Computed values

Crystal, Space group, Case, Functional, Remark, Result
diamond cubic Si, Fd-3m, "S_Si–Nᵢ complex, charge +1, atom: S with 3 Si at 2.30 to 2.33 Å, part of the defect", HSE06 ΔSCF on r2SCAN geometries, "such values missed their lab check, which had only other elements; one k-point can split like atoms by about 0.3 eV; less sure, as charge may have moved towards the hole", ΔEB(S 2p) relative to S_Si (q = 0) 0.57 eV
Σ3 (112)[1-10] symmetric tilt grain boundary in fluorite NiSi2, -, -, LAK + Landauer transport, the same calculation in r2SCAN missed its lab check on pure metals' clean boundaries, specific resistance (resistance × area) 2.19 fΩ m²; mean electron reflection probability 54.0 %; Landauer conductance per unit cross-sectional area 0.2463 ×10¹⁵ S/m²